Simulation summary

Boltzmann equation in r²SCAN+rVV10 gives LiBa2AlSi2 in Ibam a coherence fraction κ_C/(κ_P + κ_C) at 300 K from r2SCAN BTE calculations of 2.00 % and a mean phonon Γ/ω at 300 K (r2SCAN BTE) of 1.70 %.
Boltzmann equation in r²SCAN predicts that Ca2Ge7O16 in P-4b2 has a coherence fraction κ_C/(κ_P + κ_C) at 300 K from r2SCAN BTE calculations of 23.64 % and a mean phonon Γ/ω at 300 K (r2SCAN BTE) of 1.50 %.
Boltzmann equation in r²SCAN predicts that Ca2HfO4 in Pbam has a coherence fraction κ_C/(κ_P + κ_C) at 300 K from r2SCAN BTE calculations of 4.24 %, an anisotropy factor κ_lat(max)/κ_lat(min) at T = 300 K from the BTE with the r2SCAN meta-GGA of 2.43, a smallest principal value of the lattice thermal conductivity tensor at 300 K calculated with the r²SCAN functional of 6.10 W/(m·K), a mean phonon Γ/ω at 300 K (r2SCAN BTE) of 1.88 % and an average lattice thermal conductivity at 300 K from the Boltzmann transport equation with r2SCAN of 9.20 W/(m·K).
Boltzmann equation in r²SCAN+rVV10 gives Ac3InS6 in Cmc2_1 a coherence fraction κ_C/(κ_P + κ_C) at 300 K from r2SCAN BTE calculations of 4.04 %, a κ_L,max/κ_L,min (r2SCAN+vdW, 300 K) of 1.47, a minimum over directions of the lattice thermal conductivity (LTC) at 300 K using r²SCAN with a dispersion correction of 2.85 W/(m·K), a mode-averaged phonon linewidth normalized by frequency at 300 K in r2SCAN with van der Waals corrections of 1.4 % and an average lattice thermal conductivity at 300 K from the Boltzmann transport equation with r2SCAN of 3.40 W/(m·K).
Boltzmann equation in r²SCAN predicts that Cu2BeGeTe4 in I-4 has a coherence fraction κ_C/(κ_P + κ_C) at 300 K from r2SCAN BTE calculations of 0.49 %, a r2SCAN anisotropy ratio (max/min) of the lattice thermal conductivity κ_L at 300 K of 1.1, a smallest principal value of the lattice thermal conductivity tensor at 300 K calculated with the r²SCAN functional of 10.91 W/(m·K), a mean relative phonon linewidth at 300 K (r2SCAN) of 1.0 % and an average lattice thermal conductivity at 300 K from the Boltzmann transport equation with r2SCAN of 11.65 W/(m·K).
Boltzmann equation in r²SCAN gives CuHg2BSe4 in I-4 a coherence fraction κ_C/(κ_P + κ_C) at 300 K from r2SCAN BTE calculations of 15.00 % and a mean relative phonon linewidth at 300 K (r2SCAN) of 4.5 %.
Boltzmann equation in r²SCAN predicts that Ca4ZrO6 in R-3c has a coherence fraction κ_C/(κ_P + κ_C) at 300 K from r2SCAN BTE calculations of 37.70 %, a r2SCAN anisotropy ratio (max/min) of the lattice thermal conductivity κ_L at 300 K of 1.8, a smallest principal value of the lattice thermal conductivity tensor at 300 K calculated with the r²SCAN functional of 1.65 W/(m·K), a mean relative phonon linewidth at 300 K (r2SCAN) of 6.1 % and an average lattice thermal conductivity at 300 K from the Boltzmann transport equation with r2SCAN of 2.09 W/(m·K).
Boltzmann equation in r²SCAN gives KSn in I4_1/acd a coherence fraction κ_C/(κ_P + κ_C) at 300 K from r2SCAN BTE calculations of 29.71 %, an anisotropy factor κ_lat(max)/κ_lat(min) at T = 300 K from the BTE with the r2SCAN meta-GGA of 1.14, a minimum principal component of κ_ph(300 K) from the BTE at the r²SCAN level of 0.35 W/(m·K), a mean phonon Γ/ω at 300 K (r2SCAN BTE) of 5.47 % and an average lattice thermal conductivity at 300 K from the Boltzmann transport equation with r2SCAN of 0.38 W/(m·K).
Boltzmann equation in r²SCAN+rVV10 predicts that KLiZnS2 in I-4m2 has a coherence fraction κ_C/(κ_P + κ_C) at 300 K from r2SCAN BTE calculations of 2.85 %, an anisotropy factor κ_lat(max)/κ_lat(min) at T = 300 K from the BTE with the r2SCAN meta-GGA of 2.46, a minimum principal component of κ_ph(300 K) from the BTE at the r²SCAN level of 1.75 W/(m·K), a mean phonon Γ/ω at 300 K (r2SCAN BTE) of 1.94 %, an average lattice thermal conductivity at 300 K from the Boltzmann transport equation with r2SCAN of 3.46 W/(m·K) and an average κ_lat (r2SCAN+vdW, 300 K, grain size 50 nm) of 2.2 W/(m·K).
Boltzmann equation in r²SCAN+rVV10 gives TlLaSe2 in R-3m a coherence fraction κ_C/(κ_P + κ_C) at 300 K from r2SCAN BTE calculations of 5.00 %, an anisotropy factor κ_lat(max)/κ_lat(min) at T = 300 K from the BTE with the r2SCAN meta-GGA of 1.46, a minimum principal component of κ_ph(300 K) from the BTE at the r²SCAN level of 1.03 W/(m·K), a mean phonon Γ/ω at 300 K (r2SCAN BTE) of 2.70 % and an average lattice thermal conductivity at 300 K from the Boltzmann transport equation with r2SCAN of 1.35 W/(m·K).
Boltzmann equation in r²SCAN predicts that PrScO3 in Pnma has a coherence fraction κ_C/(κ_P + κ_C) at 300 K from r2SCAN BTE calculations of 7.35 %, an anisotropy factor κ_lat(max)/κ_lat(min) at T = 300 K from the BTE with the r2SCAN meta-GGA of 1.17, a smallest principal value of the lattice thermal conductivity tensor at 300 K calculated with the r²SCAN functional of 5.12 W/(m·K), a mean phonon Γ/ω at 300 K (r2SCAN BTE) of 2.39 % and an average lattice thermal conductivity at 300 K from the Boltzmann transport equation with r2SCAN of 5.54 W/(m·K).
Boltzmann equation in r²SCAN predicts that Zn3MoN4 in Pmn2_1 has a coherence fraction κ_C/(κ_P + κ_C) at 300 K from r2SCAN BTE calculations of 0.83 %, an anisotropy factor κ_lat(max)/κ_lat(min) at T = 300 K from the BTE with the r2SCAN meta-GGA of 1.21, a minimum principal component of κ_ph(300 K) from the BTE at the r²SCAN level of 28.99 W/(m·K), a mean phonon Γ/ω at 300 K (r2SCAN BTE) of 1.08 % and a directionally averaged lattice contribution to the thermal conductivity at 300 K (DFT, r2SCAN) of 31.5 W/(m·K).
Boltzmann equation in r²SCAN+rVV10 predicts that Mg2SnSiAs4 in I-4 has a coherence fraction κ_C/(κ_P + κ_C) at 300 K from r2SCAN BTE calculations of 0.43 %, an anisotropy factor κ_lat(max)/κ_lat(min) at T = 300 K from the BTE with the r2SCAN meta-GGA of 1.01, a minimum principal component of κ_ph(300 K) from the BTE at the r²SCAN level of 13.28 W/(m·K), a mean phonon Γ/ω at 300 K (r2SCAN BTE) of 0.66 % and a mean phonon thermal conductivity κ_ph at 300 K calculated using r2SCAN with van der Waals corrections of 13.3 W/(m·K).
Boltzmann equation in r²SCAN gives ZnBeGe2N4 in I-4 a coherence fraction κ_C/(κ_P + κ_C) at 300 K from r2SCAN BTE calculations of 0.20 %, an anisotropy factor κ_lat(max)/κ_lat(min) at T = 300 K from the BTE with the r2SCAN meta-GGA of 1.22, a minimum principal component of κ_ph(300 K) from the BTE at the r²SCAN level of 47.41 W/(m·K), a mean relative phonon linewidth at 300 K (r2SCAN) of 0.3 % and a directionally averaged lattice contribution to the thermal conductivity at 300 K (DFT, r2SCAN) of 50.85 W/(m·K).
Boltzmann equation in r²SCAN predicts that Rb2SiS3 in C2/m has a coherence fraction κ_C/(κ_P + κ_C) at 300 K from r2SCAN BTE calculations of 22.69 %, an anisotropy factor κ_lat(max)/κ_lat(min) at T = 300 K from the BTE with the r2SCAN meta-GGA of 1.40, a minimum principal component of κ_ph(300 K) from the BTE at the r²SCAN level of 0.53 W/(m·K), a mean phonon Γ/ω at 300 K (r2SCAN BTE) of 6.25 % and a directionally averaged lattice contribution to the thermal conductivity at 300 K (DFT, r2SCAN) of 0.60 W/(m·K).
Boltzmann equation in r²SCAN predicts that kesterite Cu2ZnSnSe4 has a coherence fraction κ_C/(κ_P + κ_C) at 300 K from r2SCAN BTE calculations of 2.00 % and a mean phonon Γ/ω at 300 K (r2SCAN BTE) of 2.60 %.
Boltzmann equation in r²SCAN gives Y3ScO6 in R-3 a coherence fraction κ_C/(κ_P + κ_C) at 300 K from r2SCAN BTE calculations of 3.94 %, an anisotropy factor κ_lat(max)/κ_lat(min) at T = 300 K from the BTE with the r2SCAN meta-GGA of 1.10, a smallest principal value of the lattice thermal conductivity tensor at 300 K calculated with the r²SCAN functional of 11.51 W/(m·K), a mean phonon Γ/ω at 300 K (r2SCAN BTE) of 1.42 % and an average lattice thermal conductivity at 300 K from the Boltzmann transport equation with r2SCAN of 12.25 W/(m·K).
Boltzmann equation in r²SCAN gives ilmenite FeTiO3 in R-3 a coherence fraction κ_C/(κ_P + κ_C) at 300 K from r2SCAN BTE calculations of 11.39 % and a mean phonon Γ/ω at 300 K (r2SCAN BTE) of 3.24 %.
Boltzmann equation in r²SCAN gives Sc3GaO6 in R-3 a coherence fraction κ_C/(κ_P + κ_C) at 300 K from r2SCAN BTE calculations of 6.36 %, an anisotropy factor κ_lat(max)/κ_lat(min) at T = 300 K from the BTE with the r2SCAN meta-GGA of 1.09, a minimum principal component of κ_ph(300 K) from the BTE at the r²SCAN level of 12.03 W/(m·K), a mean phonon Γ/ω at 300 K (r2SCAN BTE) of 1.53 % and a directionally averaged lattice contribution to the thermal conductivity at 300 K (DFT, r2SCAN) of 12.73 W/(m·K).
Boltzmann equation in r²SCAN gives In2GeTe in I-42d a coherence fraction κ_C/(κ_P + κ_C) at 300 K from r2SCAN BTE calculations of 1.76 %, an anisotropy factor κ_lat(max)/κ_lat(min) at T = 300 K from the BTE with the r2SCAN meta-GGA of 1.10, a minimum principal component of κ_ph(300 K) from the BTE at the r²SCAN level of 5.18 W/(m·K), a mean phonon Γ/ω at 300 K (r2SCAN BTE) of 0.99 % and a directionally averaged lattice contribution to the thermal conductivity at 300 K (DFT, r2SCAN) of 5.5 W/(m·K).
Boltzmann equation in r²SCAN+rVV10 predicts that Zn2Sn2SbP3 in C2 has a coherence fraction κ_C/(κ_P + κ_C) at 300 K from r2SCAN BTE calculations of 0.32 %, an anisotropy factor κ_lat(max)/κ_lat(min) at T = 300 K from the BTE with the r2SCAN meta-GGA of 1.15, a minimum principal component of κ_ph(300 K) from the BTE at the r²SCAN level of 17.34 W/(m·K), a mode-averaged phonon linewidth normalized by frequency at 300 K in r2SCAN with van der Waals corrections of 0.5 % and an average lattice thermal conductivity at 300 K from the Boltzmann transport equation with r2SCAN of 18.29 W/(m·K).
Boltzmann equation in r²SCAN+rVV10 predicts that HfSe2 in P-3m1 has a coherence fraction κ_C/(κ_P + κ_C) at 300 K from r2SCAN BTE calculations of 0.85 %, an anisotropy factor κ_lat(max)/κ_lat(min) at T = 300 K from the BTE with the r2SCAN meta-GGA of 5.25, a minimum principal component of κ_ph(300 K) from the BTE at the r²SCAN level of 2.16 W/(m·K), a mean phonon Γ/ω at 300 K (r2SCAN BTE) of 2.76 % and an average lattice thermal conductivity at 300 K from the Boltzmann transport equation with r2SCAN of 8.29 W/(m·K).
Boltzmann equation in r²SCAN predicts that Ca2YbO3 in P-3m1 has a coherence fraction κ_C/(κ_P + κ_C) at 300 K from r2SCAN BTE calculations of 1.92 % and a mean relative phonon linewidth at 300 K (r2SCAN) of 1.5 %.
Boltzmann equation in r²SCAN+rVV10 gives Ge3As2P in C2/m (remark: relaxed again to an a axis 8% shorter than its try's) a coherence fraction κ_C/(κ_P + κ_C) at 300 K from r2SCAN BTE calculations of 0.36 %, an anisotropy factor κ_lat(max)/κ_lat(min) at T = 300 K from the BTE with the r2SCAN meta-GGA of 14.24, a minimum principal component of κ_ph(300 K) from the BTE at the r²SCAN level of 2.38 W/(m·K) and a mean phonon Γ/ω at 300 K (r2SCAN BTE) of 0.39 %.